DFT results

| Compound | Space group | Theory | Cell volume per atom [Å³ per atom] |
|---|---|---|---|
| Mo3 Ru1 | Fm-3m | RPBE | 15.6 |
| Ba2Li2CS | P-6m2 | PET-MAD-S 1.6 (machine-learned potential) | 21.8 |
| Ta2NbAsC2 | Pm | GGA-PBEsol | 14.1 |
| Mo1 W2 | C2/m | GGA-PBE | 16.0 |
| Zn2SeTe | P3m1 | Stillinger-Weber (force field) | 25.6 |
| Al4 Co1 Rh2 Ru1 | P4mm | GGA-PBEsol | 12.7 |
| Ag4 In5 Sn3 | Cm | PET-MAD-S 1.6 (machine-learned potential) | 22.9 |
| ordered TiPtGe0.5Si0.5 | R3m | PET-MAD-S 1.6 (machine-learned potential) | 17.2 |
| In2 N1 P1 | P-4m2 | PET-MAD-S 1.6 (machine-learned potential) | 20.2 |
| ordered InSb0.5As0.5 | P-4m2 | GGA-PBEsol | 31.1 |
| Al3 As2 Ga3 P4 | Cm | GGA-PBEsol | 21.1 |
| ordered Sn0.5Si0.5STe | Pm | DFT-LDA | 24.1 |
| ordered Ba0.75Sr0.25Si2 | R32 | PET-MAD-S 1.6 (machine-learned potential) | 24.8 |
| Ge2 S3 Sb2 Se2 | Cm | DFT-LDA | 22.9 |
| Al2 As3 Ga1 In3 P3 | P31m | PET-OMat-S (machine-learned potential) | 25.0 |
| Mo1 S1 Se1 | Pnma | r2SCAN+D3(BJ) | 19.3 |
| Cu1 Ga1 Sb2 Se5 | P3m1 | PBE+D3(BJ) | 22.3 |
| ScGa2AlO6 | R3 | PW91 | 10.3 |
| ordered Zr0.5Hf0.25Ti0.25O2 | Immm | GGA-PBE | 12.3 |
| ordered Cs0.5K0.5Cl0.5I0.5 | P4/mmm | PET-OMAD-S (machine-learned potential) | 45.0 |
| Ca2 O6 Pb1 Sn1 | C2/m | GGA-PBE | 13.8 |
| Si2CGe | Pmn21 | GGA-PBE | 15.0 |
| 4H-stannic sulfide | - | PBE+D3(BJ) | 22.6 |
| ordered Al0.75In0.25P0.25As0.75 | Pmm2 | GGA-PBEsol | 23.7 |